Simulation summary

* orthorhombic RbAuS (Cmcm), on the lattice of CsAuS: r2SCAN meta-GGA mean distance to the closest neighbouring atom 2.718 Å, average Rb-site bond length (13 nearest neighbors) 3.849 Å
* monoclinic CsK2Rb2F5 (C2/m), -3% uniaxial strain along [001], other dimensions held: r2SCAN meta-GGA mean distance to the closest neighbouring atom 2.694 Å, shortest K–neighbor distance in the first coordination shell 2.629 Å, distance from K to its farthest first-shell neighbor 2.770 Å
* tetragonal SnGeO2 (P4mm), -4.5% biaxial strain in the (001) plane, other dimensions held: rVV10 mean distance to the closest neighbouring atom 2.110 Å, shortest Sn–neighbor distance in the first coordination shell 2.213 Å, distance from Sn to its farthest first-shell neighbor 2.213 Å
* monoclinic Al4S4TeSe (Cm), -4.5% biaxial strain in the (100) plane, other dimensions held: r2SCAN+D3(BJ) mean distance to the closest neighbouring atom 2.270 Å, shortest S–neighbor distance in the first coordination shell 2.170 Å, distance from S to its farthest first-shell neighbor 2.384 Å
* cubic TaHfWMo (F-43m), on the lattice of TaNbWMo: r2SCAN meta-GGA mean distance to the closest neighbouring atom 2.793 Å, average Hf-site bond length (8 nearest neighbors) 2.793 Å
* hexagonal KInSi (P-6m2), on the lattice of KGaSi: r2SCAN meta-GGA mean distance to the closest neighbouring atom 2.805 Å
* Cu2GaSi (P4/mmm), on the lattice of Ni2GaSi: r2SCAN meta-GGA mean distance to the closest neighbouring atom 2.440 Å, average Cu-site bond length (13 nearest neighbors) 2.587 Å
* RuSi2Al6 (P-62m), on the lattice of RuGa2Al6: r2SCAN meta-GGA mean distance to the closest neighbouring atom 2.591 Å, average Si-site bond length (9 nearest neighbors) 2.712 Å
* trigonal LaMn2Sb2 (P-3m1): DFT (PBEsol) mean distance to the closest neighbouring atom 2.721 Å, unit-cell edge length a 4.428 Å
* orthorhombic TaTiMo2 (Cmmm), on the lattice of TaWMo2: r2SCAN meta-GGA mean distance to the closest neighbouring atom 2.734 Å, average Ti-site bond length (8 nearest neighbors) 2.747 Å
* tetragonal PrMnSi (P4/nmm), on the lattice of PrRhSi: DFT (PBEsol) mean distance to the closest neighbouring atom 2.583 Å, average Mn-site bond length (4 nearest neighbors) 2.373 Å
* trigonal CaScLi2Ga2 (P-3m1), +4.5% biaxial strain in the (0001) plane, other dimensions held: r2SCAN meta-GGA mean distance to the closest neighbouring atom 2.900 Å, shortest Li–neighbor distance in the first coordination shell 2.736 Å, distance from Li to its farthest first-shell neighbor 3.414 Å
* monoclinic Ag2SiS3 (Cc), -3% uniaxial strain along [010], other dimensions held: r2SCAN meta-GGA mean distance to the closest neighbouring atom 2.227 Å, shortest Ag–neighbor distance in the first coordination shell 2.478 Å, distance from Ag to its farthest first-shell neighbor 2.614 Å
* Heusler MnCo2Si, +4.5% biaxial strain in the (110) plane, other dimensions held: r2SCAN meta-GGA mean distance to the closest neighbouring atom 2.450 Å, shortest Co–neighbor distance in the first coordination shell 2.444 Å, distance from Co to its farthest first-shell neighbor 2.537 Å
* cubic AlLa (Pm-3m), on the lattice of MgLa: r2SCAN meta-GGA mean distance to the closest neighbouring atom 3.444 Å, average Al-site bond length (8 nearest neighbors) 3.444 Å
* PbTe (P42/mnm), on the lattice of HgTe: r2SCAN meta-GGA mean distance to the closest neighbouring atom 2.812 Å, average Pb-site bond length (4 nearest neighbors) 2.893 Å
* tetragonal Sc2Se (P4/nmm), on the lattice of Sc2S: DFT (PBEsol) mean distance to the closest neighbouring atom 2.653 Å, average Se-site bond length (6 nearest neighbors) 2.684 Å
* CaIn2P2 (R-3m), on the lattice of BaIn2P2: r2SCAN meta-GGA mean distance to the closest neighbouring atom 2.784 Å, average Ca-site bond length (6 nearest neighbors) 3.098 Å
* orthorhombic SrSiO3 (P212121), on the lattice of BaSiO3: r2SCAN meta-GGA mean distance to the closest neighbouring atom 1.791 Å, average Sr-site bond length (7 nearest neighbors) 2.738 Å
* rhombohedral NaYIn2Cl6 (R3), on the lattice of NaScIn2Cl6: r2SCAN meta-GGA mean distance to the closest neighbouring atom 2.718 Å, average Y-site bond length (6 nearest neighbors) 2.610 Å
* tetragonal NaAg4Cl5 (I4/mmm), +1.5% uniaxial strain along [001], other dimensions held: HSE06 hybrid DFT mean distance to the closest neighbouring atom 2.806 Å, shortest Na–neighbor distance in the first coordination shell 2.806 Å, distance from Na to its farthest first-shell neighbor 2.868 Å
* 3R-WS2 (R3m), +4.5% shear strain between [11-20] and [0001]: HSE06+D3 mean distance to the closest neighbouring atom 2.390 Å, shortest W–neighbor distance in the first coordination shell 2.389 Å, distance from W to its farthest first-shell neighbor 2.392 Å
* orthorhombic Ag3PS4 (Pmn21), +1% biaxial strain in the (100) plane, other dimensions held: r2SCAN meta-GGA mean distance to the closest neighbouring atom 2.245 Å, shortest S–neighbor distance in the first coordination shell 2.052 Å, distance from S to its farthest first-shell neighbor 2.076 Å
* tetragonal Ag2ZnBr4 (I-4), on the lattice of Ag2ZnCl4: r2SCAN meta-GGA mean distance to the closest neighbouring atom 2.454 Å, average Br-site bond length (3 nearest neighbors) 2.553 Å
* tetragonal FeNi3 (P4/mmm), on the lattice of FePt3: DFT (PBEsol) mean distance to the closest neighbouring atom 2.702 Å, average Ni-site bond length (12 nearest neighbors) 2.726 Å
* MgPd2As (Fm-3m), on the lattice of MgPd2Sb: r2SCAN meta-GGA mean distance to the closest neighbouring atom 2.810 Å, average As-site bond length (8 nearest neighbors) 2.810 Å
* monoclinic Sn2PbGeSe8 (P2/m), +1.5% shear strain between [100] and [010]: rVV10 mean distance to the closest neighbouring atom 2.797 Å, shortest Sn–neighbor distance in the first coordination shell 2.778 Å, distance from Sn to its farthest first-shell neighbor 2.875 Å
* tetragonal LaRhAs (I41md), -2.25% biaxial strain in the (001) plane, other dimensions held: r2SCAN meta-GGA mean distance to the closest neighbouring atom 2.669 Å, shortest Rh–neighbor distance in the first coordination shell 2.428 Å, distance from Rh to its farthest first-shell neighbor 2.444 Å
* MgYCu2 (Fm-3m), on the lattice of MgScCu2: r2SCAN meta-GGA mean distance to the closest neighbouring atom 2.750 Å, average Y-site bond length (8 nearest neighbors) 2.750 Å
* hexagonal AlGa (P-6m2), on the lattice of MgGa: r2SCAN meta-GGA mean distance to the closest neighbouring atom 2.878 Å, average Al-site bond length (12 nearest neighbors) 3.017 Å
* Zr3SnH (Pm-3m), on the lattice of Ti3SnH: r2SCAN meta-GGA mean distance to the closest neighbouring atom 2.253 Å, average Zr-site bond length (2 nearest neighbors) 2.081 Å
* tetragonal RuPt (P4/mmm), on the lattice of CoPt: r2SCAN meta-GGA mean distance to the closest neighbouring atom 2.656 Å, average Ru-site bond length (12 nearest neighbors) 2.662 Å